Calculated properties

ZrNbF6 (space group No. 225) was studied in HSE, where its calculated E_gap equals 0.0 eV.